Computed values

hydroxylated α-Al₂O₃(0001) (15.3 bridging OH/nm²), Al atom (in CH3Al; bonded to C, and to 3 O of the surface) of the adsorbed product of the step O-H* + O-AlMe2* → (O)2AlMe* + CH4 (earlier: AlMe3 monomer binds at O-H and loses Me as CH4), coverage 0.73 per nm² by HSE06 ΔSCF on r2SCAN+rVV10 geometries (remark: not checked against measurements; the product may have lower forms) -> XPS chemical shift of Al 2p3/2 with respect to Al bound to 3 C in gaseous trimethylaluminium -1.98 eV
wurtzite AlN alloyed with In at 8.33% of the cation sites, (0001) film at 0% biaxial strain, one quasi-random Al44In4N48 cell by DFT (r2SCAN) (remark: the same calculation in r2SCAN+rVV10 missed its lab check) -> optical dielectric constant normal to the c-axis 4.37, optical dielectric constant along the c-axis 4.56
bare W(110), reaction [C5H14NSi]* + Ru(EtCp)2 → EtCp* + [C5H14NSi]Ru(EtCp)* (Ru(EtCp)2 = bis(ethylcyclopentadienyl)ruthenium) at a full inhibitor layer of (dimethylamino)trimethylsilane (bound by SiMe3(NMe2) → SiC5H14N* + ½ H2; 2.0 per nm²), 1.48 nm² cell, gas at 10 Pa by transition-state theory on optB88-vdW//r2SCAN+rVV10 (remark: not checked against measurements; from a constrained structure, not a true saddle; the final products' energy is unknown; with estimated vibrations) -> log10 of the site-normalised net rate (s⁻¹) at 150 °C, parallel reactions not considered -51.4, log10 of the site-normalised net rate (s⁻¹) at 250 °C, parallel reactions not considered -41.9, log10 of the site-normalised net rate (s⁻¹) at 350 °C, parallel reactions not considered -35.5
m-hafnium dioxide, point defect Fe_Hf, charge +2, spin 3, about C1 symmetry, nucleus: O with 1 Fe at 2.04 Å and 3 Hf at 2.11 to 2.22 Å, 2.04 Å from the atom with the most spin by DD-PBE0 on HSE06 geometries (remark: a lower, rearranged state exists) -> isotropic ¹⁷O hyperfine constant A_iso -11.5 MHz, A_dip(¹⁷O) (A∥ = A_iso + 2A_dip) -2.98 MHz, electric quadrupole interaction constant eQV_zz/h of O-17 -1.85 MHz, Voronoi spin population of the atom 0.126 electrons
substitutional Mg at the Cu site 3.5 Å below the Al-terminated θ-CuAl₂(001) surface by rev-vdW-DF2 -> Mg height above the topmost atoms of the clean surface -3.36 Å, distance of Mg from the ideal lattice position 0.11 Å, nearest Mg–Cu separation 2.48 Å, nearest Mg–Al separation 2.71 Å, QTAIM charge of Mg 1.41 e, max. host atom displacement 0.23 Å
reaction CH* → C* + H* on Si-terminated HfSi(210) (axes b < c < a) by optB88-vdW//rev-vdW-DF2 (remark: the same calculation in rev-vdW-DF2 missed its lab check) -> activation energy from the adsorbed reactant 1.73 eV
tetragonal ditantalum silicide (Ta₂Si) [#140], point defect V_Si by DFT (PBEsol) (remark: the same calculation in r2SCAN missed its lab check on diffusion in compounds) -> effective formation energy at 300 °C and exact stoichiometry 2.51 eV
diamond cubic Si [Fd-3m], Ti on Si's site, in its lowest form at each charge by DD-r2SCAN -> relaxation volume in charge state 0 9.3 Å^3, rate of change of formation energy with (001) in-plane biaxial tensile strain at charge 0 -73 meV/%, ∂E_form/∂ε for [110] uniaxial loading with free lateral relaxation, tensile strain positive, charge 0 -34 meV/%
alpha-quartz silicon dioxide [#154], point defect Zn_Si, net spin 0 μB at charge 0 and 1 μB at charge -1 by DD-r2SCAN (remark: a lower electronic state was found; such values missed their lab check) -> reorganisation energy λ for q = 0, starting at the q = -1 equilibrium geometry 3.59 eV, reorganisation energy λ for q = -1, starting at the q = 0 equilibrium geometry 5.84 eV
Ir(PF₃)₃ on the Al/Ir-terminated (110) surface of IrAl by r2SCAN+rVV10//rev-vdW-DF2 (remark: the same calculation in rev-vdW-DF2 missed its lab check) -> formation energy ΔE_f with respect to solid iridium and gaseous HF, PH₃ and H₂ -8.70 eV
SiH₂N(CH₃)₂* → N(CH₃)₂* + SiH₂* reaction on silicon-terminated MnP-type RhSi(011) (axes b < a < c) by harmonic transition-state theory on rev-vdW-DF2 (remark: this method missed its lab check on barriers) -> log10 of the forward rate coefficient in s⁻¹ at 200 °C 7.6, log10 of the forward rate coefficient in s⁻¹ at 300 °C 8.6, log10 of the forward rate coefficient in s⁻¹ at 400 °C 9.4, log10 of the backward rate constant in site⁻¹ s⁻¹ at 300 °C and unit coverages 11.4
electron-induced dipolar dissociation of gaseous HfF₄(AsH₃) into F⁻ and HfF₃(AsH₃)⁺ by r2SCAN-D4//ωB97X-D3(BJ) (remark: not checked against measurements) -> 0 K thermochemical threshold energy 9.81 eV
3R-molybdenum(IV) sulfide [#160], point defect H_S, on the 3a site with 3 Mo neighbours at a mean 2.40 Å, in the growth that favours it most, with chemical potentials relative to the elements of -0.71 eV for H and -1.49 eV for S by r2SCAN+rVV10 with HSE06 band edges (remark: an unsure finite-size correction; not checked against measurements) -> defect formation energy ΔH_D,q (q = -3, E_F = E_V) 6.42 eV
amorphous InGaZnO4 of low density (4.75 g/cm³), O atom (bonded to 1 In, 2 Ga and 1 Zn; 3.30 Å from the defect) at interstitial H (charge -1; as a hydroxyl; nearest metals Ga at 2.4 Å, Zn at 2.5 Å, In at 2.5 Å, Zn at 3.0 Å and In at 3.0 Å) by LAK on r2SCAN geometries (remark: such values missed their lab check; a learned potential made the glass; it may ionize in a larger cell; metals trap two of the electrons, and in HSE06 such forms are almost never as stable as charge +1) -> C_Q(¹⁷O) -3.33 MHz
amorphous ZrO₂/amorphous Al₂O₃ heterostructure, Zr atom (bonded to 6 O at 2.00 to 2.30 Å; 2.5 Å from the defect's centre; 5.0 Å into the amorphous ZrO2 from the interface) at an O vacancy (charge +2; 3.1 Å into the amorphous ZrO2 from the interface) in a stack by r2SCAN ΔSCF on HSE06 geometries (remark: atoms' shifts narrowly missed their lab check; one small model of the interface; includes a wider rearrangement of the stack) -> Zr 3d binding energy shift with respect to the same atom without the defect 0.27 eV
formation of [Al(C₄H₅NO₄)(H₂O)₃]⁺ from [Al(H₂O)₆]³⁺ and C₄H₅NO₄²⁻ in aqueous solution with release of 3 H₂O, ligand, in any protonation state: iminodiacetate by ωB97M-V/C-PCM//B3LYP-D4 with no outer waters (remark: the same calculation in ωB97M-V/SMD missed its lab check) -> base-10 logarithm of the binding constant K at 25 °C 44.7
bare (111) slab of bixbyite-phase In₂O₃, C atom (in C2H6N; bonded to 3 H and N; one of 2 alike) of the adsorbed product of the step SiMe3(NMe2) → SiMe3* + NMe2*, coverage 0.56 per nm² by HSE06 ΔSCF on r2SCAN+rVV10 geometries (remark: its lab check passed, but had no case like this; the product may have lower forms) -> binding energy E_b of the carbon 1s level with respect to the vacuum level of the surface without adsorbates (calibrated to one measured line) 290.39 eV
wurtzite AlN alloyed with Sc at 41.7% of the cation sites, (0001) film at -3% biaxial strain, one quasi-random Al28Sc20N48 cell, single domain by DFT (PBEsol) (remark: not checked against measurements) -> effective piezoelectric coefficient d33,f of a clamped film along the film normal 7.61 pm/V
non-crystalline Ga-Zn oxide of metal composition Ga:Zn = 1:1, Zn atom (bonded to 4 O; 3.86 Å from the defect) at an O vacancy (charge +2; the missing O was bonded to 1 Ga and 2 Zn; nearest metals Ga at 1.8 Å, Zn at 2.1 Å, Zn at 2.2 Å, Ga at 3.2 Å and Zn at 3.5 Å) by DFT (r2SCAN) (remark: not checked against measurements; a learned potential made the glass; without the cell's charged background, about 0.2 eV higher per unit of positive charge; with the core hole its sign may differ) -> initial-state Zn 1s core-level binding energy shift relative to the Zn average in the defect-free film 0.85 eV, defect-induced initial-state shift in the Zn 1s binding energy of the same atom 0.37 eV
gas-phase electron-impact dissociative ionization e + GeOI → GeI⁺ + O + 2e by r2SCAN-D4//ωB97X-D3(BJ) (remark: not checked against measurements) -> 0 K thermochemical threshold energy 11.68 eV
clean Mo(110) vs. methylated amorphous SiO₂ as a proxy for SiOCH, with Si-CH₃ and OH densities of 2.8 and 1.4 nm⁻², initial uptake of MoCl5 after the inhibitor butanal (100 Pa; a full layer wherever it stays), precursor at 10 Pa by transition-state theory on rev-vdW-DF2//r2SCAN+rVV10 (no better than guessing on published processes) (remark: this method missed its lab check on sticking probabilities; first steps on ideal surfaces, not a film's selectivity; one patch of a glass that a learned potential made; the slab may have a lower form; this approach missed its lab check on selectivity; uptake on Mo(110) is rough) -> log10 uptake rate on Mo(110) minus log10 uptake rate on SiOCH at 250 °C -2.3
the aqueous conversion of [InCl(H2O)5]²⁺ (octahedral, singlet) to [InCl(H2O)6]²⁺ (pentagonal bipyramidal, singlet), balanced by liquid water by ωB97M-V/SMD//B3LYP-D4 with 12 explicit outer waters and a learned potential's vibrations (remark: not checked against measurements; unsure by about 10 kJ/mol) -> ΔG⦵ at 25 °C 30.0 kJ mol⁻¹
gaseous BOBr, name: bromooxoboron by ωB97M-V//ωB97X-D3(BJ) -> cation relaxation energy (E_relaxed − E_neutral geometry) -0.11 eV
hydroxylated m-ZrO₂(-111) with 4.5 × 10¹⁴ bridging OH/cm², tetrakis(tert-butoxo)hafnium adsorbed, 1.33 nm² cell by HSE06-D3(BJ)//r2SCAN+rVV10 (remark: not checked against measurements; includes a rearrangement of the surface) -> adsorption energy of the intact molecule, negative when bound -2.89 eV